First-principles data

Task: estimate the r²SCAN+rVV10 result for a free-standing (101) film of 8 cation layers cut from polar orthorhombic (Pca21) ZrO2 (polar axis c, at -3% biaxial strain, bare, faces named by its polarization as cut) (remark: not checked against measurements; the film left that phase as it relaxed, and what it became depends on the search).
Answer: effective coordination number in cation layer 7 (counted from the polarization's positive face) 6.3 and effective coordination number in cation layer 8 (counted from the polarization's positive face) 5.0